DFT results

atomic H adsorbed on Mo(110) precovered with 10.7 CO per nm², 1.12 nm² cell by rev-vdW-DF2 => smallest bond length between H of the adsorbate and Mo of the surface 1.90 Å